Mo₂GaC MAX phase (P6₃/mmc), Cl substituting for C (ClC), 1 out of 8 / vdW-DF-cx / density of states within about 0.4 eV of the Fermi level: 0.570 states/eV per atom
Sr3Al2SnO9 (P-3m1), Si substituting for Al, 16.7% Si / HSE06 hybrid DFT (remark: doubtful: the average over energy may be far from the value at the Fermi level itself, and can even change the other way) / density of states within about 0.4 eV of the Fermi level: 0.385 states/eV per atom